| Crystal | Symmetry | Functional | D_calc [g/cm^3] | ΔE vs. competing phases [meV atom⁻¹] |
|---|---|---|---|---|
| MnZn₂O₃ | P31m, no. 157 | r²SCAN+U | 5.25 | 10 |